DFT results

Task: estimate the r2SCAN result for the K 2p core level of OsK$_{4}$O$_{6}$ (R$\bar{3}$c) (reference: potassium, in space group 229).
Answer: binding energy relative to the valence band maximum 291.33 eV, core-level shift -3.27 eV, initial-state CLS -4.55 eV and final-state contribution to the core-level shift 1.28 eV

Task: estimate the HSE06 result for the O 1s core level of cubic lutetia.
Answer: binding energy relative to the valence band maximum 526.33 eV

Task: estimate the HSE06 result for the Si 2p3/2 core level of 4H-silicon carbide (P6$_{3}$mc).
Answer: binding energy relative to the valence band maximum 98.84 eV

Q: What does HSE06 give for the Cd 3d5/2 core level of ordered CdTe$_{0.25}$Se$_{0.75}$ (P$\bar{4}$3m)?
A: The binding energy relative to the valence band maximum is 401.88 eV.

Task: estimate the r2SCAN result for the P 2p core level of Ga7AlP8 (F-43m) (reference: CoP, in space group 62).
Answer: binding energy relative to the valence band maximum 127.86 eV, core-level shift -1.64 eV, initial-state CLS -2.16 eV and final-state contribution to the core-level shift 0.52 eV

Q: What does r2SCAN give for the Ru 3d core level of 9R-barium ruthenate (R$\bar{3}$m) (reference: ruthenium, in space group 194)?
A: The binding energy relative to the valence band maximum is 280.92 eV, the core-level shift is 0.92 eV, the initial-state CLS is 0.95 eV and the final-state contribution to the core-level shift is -0.03 eV.

Q: What does r2SCAN+U give for the V 2p3/2 core level of VCaNaF$_{6}$ (P4$_{2}$nm)?
A: The binding energy relative to the valence band maximum is 515.02 eV.

Task: estimate the r2SCAN result for the Sn 3d core level of chalcopyrite CdSnP2 (I-42d) (reference: white tin, in space group 141).
Answer: binding energy relative to the valence band maximum 485.55 eV, core-level shift 0.65 eV, initial-state CLS -0.02 eV and final-state contribution to the core-level shift 0.67 eV

Q: What does HSE06 give for the Zn 2p3/2 core level of ordered ZnTe$_{0.125}$Se$_{0.875}$ (F$\bar{4}$3m)?
A: The binding energy relative to the valence band maximum is 1018.38 eV.

Task: estimate the HSE06 result for the Ge 3d5/2 core level of Cu4FeGe2S7 (C2).
Answer: binding energy relative to the valence band maximum 30.02 eV

Q: What does r2SCAN give for the O 1s core level of BaAl4O7 (Pnma) (reference: IrO2, in space group 136)?
A: The binding energy relative to the valence band maximum is 528.52 eV, the core-level shift is -1.48 eV, the initial-state CLS is -4.21 eV and the final-state contribution to the core-level shift is 2.73 eV.

Task: estimate the r2SCAN result for the Te 3d core level of SnPb$_{7}$Te$_{8}$ (Fm$\bar{3}$m) (reference: NiTe2, in space group 164).
Answer: binding energy relative to the valence band maximum 572.27 eV, core-level shift -0.35 eV, initial-state CLS -0.85 eV and final-state contribution to the core-level shift 0.51 eV